formula	symmetry	functional	maximum magnetic moment on an individual atom [μB]	saturation magnetic polarisation Js [T]	FM stabilisation energy against the most favourable competing order [meV per magnetic atom]
BaFeAlO4	P63	r2SCAN+U+rVV10	3.75	0.00	-5